{"compound": "Hf2Zr2NbN5", "space_group": "I4mm", "method": "MACE-MPA-0 (machine-learned potential)", "G_VRH [GPa]": 117.0, "Young's modulus (Voigt–Reuss–Hill average) [GPa]": 307.0, "stiffness matrix element C11 [GPa]": 435.2, "stiffness matrix element C12 [GPa]": 241.3, "stiffness matrix element C13 [GPa]": 157.6, "stiffness matrix element C33 [GPa]": 470.8}